Simulation summary

| Formula | Symmetry | Case | Theory | Remark | Surface energy per unit area [J/m^2] |
|---|---|---|---|---|---|
| MgTa2O6 | P42/mnm | (100) surface, 9.5 Å film | LDA | doubtful: it includes the strain energy of another functional's geometry | 1.46 |